First-principles data

With HSE06@PBE, we obtain for TlSbO3 [R-3] a theoretical smallest direct gap of 3.267 eV.

Calculations on CdHgI4 [P-4m2, no. 115] with PBE+D3(BJ) yield a theoretical smallest direct gap of 1.454 eV.

With PBE, we obtain for Sn3Si5 [P-43m, no. 215] a theoretical smallest direct gap of 0.649 eV.

Calculations on TiO2(B) [C2/m, no. 12] (biaxially strained by -3% in the (001) plane) with GFN1-xTB (tight binding) yield a theoretical smallest direct gap of 2.150 eV. In experiments on unstrained TiO2 (anatase, I41/amd), the smallest direct gap is 3.5 eV.